{"formula": "TaWN2", "sg": "Pmm2", "xc": "r²SCAN+D3(BJ)", "density of states within about 0.4 eV of the Fermi level [states/eV per atom]": 0.378}
{"formula": "L12 Rh₃Ti", "case": "neutral Rh vacancy, 32-atom simulation cell", "xc": "DFT-PBE", "density of states within about 0.4 eV of the Fermi level [states/eV per atom]": 0.937}
{"formula": "Co₃Ni₄Pt", "sg": "P4/mmm", "case": "substitutional Cu impurity at the Ni site (next to 4 Co, 4 Ni and 4 Pt), x_Cu = 6.25%", "xc": "DFT-PBEsol", "density of states within about 0.4 eV of the Fermi level [states/eV per atom]": 1.229, "spin polarisation near the Fermi level [%]": -63.31, "net spin moment of the cell [μB]": 30.64, "largest spin moment on one atom [μB]": 1.728}
{"formula": "Y3InP4", "sg": "Pm-3m", "case": "neutral P vacancy (next to 6 Y), 32-atom cell", "xc": "DFT-PBEsol", "density of states within about 0.4 eV of the Fermi level [states/eV per atom]": 0.274}
{"formula": "IrNiCu", "sg": "P3m1", "xc": "DFT-PBE", "density of states within about 0.4 eV of the Fermi level [states/eV per atom]": 1.183, "spin polarisation near the Fermi level [%]": -19.57, "largest spin moment on one atom [μB]": 0.514}
{"formula": "HfMoN₂", "sg": "P-6m2", "xc": "DFT (LDA)", "density of states within about 0.4 eV of the Fermi level [states/eV per atom]": 0.426}
{"formula": "Sn2SiGe3", "sg": "P3m1", "xc": "DFT (r2SCAN)", "density of states within about 0.4 eV of the Fermi level [states/eV per atom]": 0.061}
{"formula": "N₇NbTi₆", "sg": "R-3m", "case": "substitutional C impurity at the N site (site 1 of 4), x_C = 14.3%", "xc": "vdW-DF-cx", "density of states within about 0.4 eV of the Fermi level [states/eV per atom]": 0.415}
{"formula": "C₄HfNb₂Ta", "sg": "P4mm", "case": "neutral antisite Hf on the Ta sublattice, 32-atom simulation cell", "xc": "rVV10", "density of states within about 0.4 eV of the Fermi level [states/eV per atom]": 0.299}
{"formula": "SrZrIn6", "sg": "P4/mmm", "case": "Al substituting for In (next to 8 In, 2 Sr and 2 Zr), 8.33% Al", "xc": "DFT (r2SCAN)", "density of states within about 0.4 eV of the Fermi level [states/eV per atom]": 0.451}
{"formula": "ordered Ga₀.₅Al₀.₅P₀.₅Sb₀.₅", "sg": "R3m", "case": "substitutional Sn impurity at the Sb site (next to 1 Al and 3 Ga), 1-in-8 replacement", "xc": "DFT-PBEsol", "density of states within about 0.4 eV of the Fermi level [states/eV per atom]": 0.088}
{"formula": "CoF₄Ni", "sg": "Cmmm", "case": "substitutional Fe impurity at the Co site, 1-in-4 replacement", "xc": "DFT-PBE", "remark": "doubtful", "density of states within about 0.4 eV of the Fermi level [states/eV per atom]": 0.598, "spin polarisation near the Fermi level [%]": -40.77}
{"formula": "shandite-type Ni₃S₂Sn₂", "case": "substitutional Cl impurity at the S site, 1-in-8 replacement", "xc": "DFT (LDA)", "remark": "doubtful", "density of states within about 0.4 eV of the Fermi level [states/eV per atom]": 0.455}
{"formula": "HfWTi2O8", "sg": "Pm", "xc": "DFT-PBEsol", "density of states within about 0.4 eV of the Fermi level [states/eV per atom]": 0.141}
{"formula": "WMo2Pt6", "sg": "C2/m", "case": "neutral Pt vacancy (next to 5 Mo and 7 Pt), 27-atom cell", "xc": "vdW-DF2", "density of states within about 0.4 eV of the Fermi level [states/eV per atom]": 0.625}
{"formula": "RuCuAl4", "sg": "P4/nmm", "xc": "PBE+rVV10L", "density of states within about 0.4 eV of the Fermi level [states/eV per atom]": 0.425}